First-principles data

tetragonal P42/nmc ZrO2, epitaxial constraint: polar phase (011), biaxial strain 0%, orientation chosen by lowest energy for this phase; DFT-PBEsol (remark: the same calculation in r2SCAN+rVV10 missed its lab check); mean static permittivity (at fixed strain) 57.9; static permittivity normal to the film (at fixed strain, with its fourfold axis in the film's plane) 78.5; lowest principal static permittivity (at fixed strain) 19.0; middle principal static permittivity (at fixed strain) 76.3; highest principal static permittivity (at fixed strain) 78.5
monoclinic (P21/c) Hf0.5Zr0.5O2 with Sc on 6.25% of the cation sites and compensating vacancies on 1.56% of the O sites, clamped to the polar phase's (111) plane at +1% biaxial strain, in its own lowest orientation, one quasi-random Hf15Zr15Sc2O63 cell; DFT-r2SCAN (remark: not checked against measurements); mean static permittivity (at fixed strain) 19.7; static permittivity normal to the film (at fixed strain, with its long axis at about 55° to the film's normal, its twofold axis at about 55° to the film's normal and the normal within its obtuse angle) 20.6; mean optical permittivity 4.82; lowest principal static permittivity (at fixed strain) 17.2; middle principal static permittivity (at fixed strain) 20.6; highest principal static permittivity (at fixed strain) 21.3
perovskite SrTiO3 supercell of 8 formula units with 1 Ti replaced by Ga and 1 H added interstitially, most stable configuration found, fully relaxed, Pm symmetry, pseudocubic a ≤ b ≤ c, clamped single-domain values at 0 K; r2SCAN+rVV10 with PBEsol's Born charges and ε∞ (remark: this method missed its lab check; a very soft mode makes the permittivity uncertain along one axis; functionals disagree over twofold along one direction; functionals disagree on whether it's polar; the cell is polar, so this may be a frozen ferroelectric's response; its symmetry isn't settled; omits the quantum motion that keeps real SrTiO3 non-polar); mean static permittivity 1700; static permittivity along a 120; static permittivity along b 104; static permittivity along c 4880
rutile-type TiO2 with 3 Ce substituted for Ti per 8 formula units, one quasi-random cell, stress-free, space group C2, the ideal rutile cell's axes a ≤ b, single domain at 0 K and fixed strain; DFT-PBEsol (remark: the same calculation in r2SCAN+rVV10 missed its lab check; the cell is polar, so this may be a frozen ferroelectric's response; undoped rutile TiO2 comes out much too soft); mean static permittivity 49.1; static permittivity along a 44.2; static permittivity along b 44.2; static permittivity along c 58.9
monoclinic (P21/c) HfO2 with Ti on 6.25% of the cation sites, clamped to the polar phase's (111) plane at 0% biaxial strain, in its own lowest orientation, one quasi-random Hf30Ti2O64 cell; DFT (LDA) (remark: not checked against measurements); mean static permittivity (at fixed strain) 23.9; static permittivity normal to the film (at fixed strain, with its long axis at about 55° to the film's normal, its twofold axis at about 55° to the film's normal and the normal within its acute angle) 20.7; mean optical permittivity 5.08; lowest principal static permittivity (at fixed strain) 16.1; middle principal static permittivity (at fixed strain) 22.9; highest principal static permittivity (at fixed strain) 32.9
monoclinic (P21/c) Hf0.5Zr0.5O2 with Cr on 18.8% of the cation sites and compensating vacancies on 4.69% of the O sites, stress-free, one quasi-random Hf13Zr13Cr6O61 cell; DFT-r2SCAN; mean static permittivity (at fixed strain) 18.3; lowest principal static permittivity (at fixed strain) 16.3; middle principal static permittivity (at fixed strain) 19.1; highest principal static permittivity (at fixed strain) 19.6
Pca2₁ ZrO2 with 9.38% Mg on cation sites, compensated by vacancies on 4.69% of O sites, σ = 0, single SQS configuration, Zr29Mg3O61; DFT-r2SCAN (remark: a more distorted form of the stress-free polar phase is lower); mean static permittivity (at fixed strain) 27.8; static permittivity along the long axis a (at fixed strain) 21.5; static permittivity along b (at fixed strain) 26.4; static permittivity along the polar axis c (at fixed strain) 35.6
tetragonal polymorph of ZrO2 (P42/nmc) with cerium replacing 6.25% of the host cations, σ = 0, single SQS configuration, Zr30Ce2O64; DFT-HSE06 (remark: the same calculation in r2SCAN+rVV10 missed its lab check); mean static permittivity (at fixed strain) 51.6; lowest principal static permittivity (at fixed strain) 19.4; middle principal static permittivity (at fixed strain) 66.8; highest principal static permittivity (at fixed strain) 68.6
rocksalt MgO, (111) film clamped to the lattice of NbN, space group R-3m, pseudocubic axes a ≤ b ≤ c, single domain at 0 K and fixed strain; r2SCAN+rVV10 with PBEsol's Born charges and ε∞ (remark: not checked against measurements; r2SCAN+rVV10 misses the rise in permittivity seen in real (Be,Mg)O films); mean static permittivity 12.8; static permittivity normal to the film 12.4; static permittivity along a 12.8; static permittivity along b 12.8; static permittivity along c 12.8
tetragonal polymorph of Hf0.5Zr0.5O2 (P42/nmc) with silicon replacing 6.25% of the host cations, -3% biaxial strain relative to the polar phase's (111) plane, lowest-energy orientation for this phase, one Hf15Zr15Si2O64 SQS cell; DFT-r2SCAN (remark: the same calculation in r2SCAN+rVV10 missed its lab check; the tetragonal cell is distorted, and is tetragonal only on average); mean static permittivity (at fixed strain) 25.0; static permittivity normal to the film (at fixed strain, with its fourfold axis at about 55° to the film's normal) 20.8; lowest principal static permittivity (at fixed strain) 18.7; middle principal static permittivity (at fixed strain) 21.2; highest principal static permittivity (at fixed strain) 35.2
monoclinic (P21/c) Hf0.5Zr0.5O2 with La on 12.5% of the cation sites and Ta on 12.5% of the cation sites, stress-free, one quasi-random Hf12Zr12La4Ta4O64 cell; r2SCAN+rVV10; mean static permittivity (at fixed strain) 21.4; lowest principal static permittivity (at fixed strain) 16.9; middle principal static permittivity (at fixed strain) 22.6; highest principal static permittivity (at fixed strain) 24.6
Y-doped monoclinic Hf0.5Zr0.5O2 (P21/c) with 6.25% of cation sites doped, charge-compensating O vacancies on 1.56% of O sites and uncompensated O vacancies on a further 1.56%, σ = 0, single SQS configuration, Hf15Zr15Y2O62; DFT-r2SCAN (remark: not checked against measurements; only r2SCAN+rVV10 found the lowest electronic state); mean static permittivity (at fixed strain) 19.5; mean optical permittivity 4.91; lowest principal static permittivity (at fixed strain) 17.9; middle principal static permittivity (at fixed strain) 19.8; highest principal static permittivity (at fixed strain) 21.0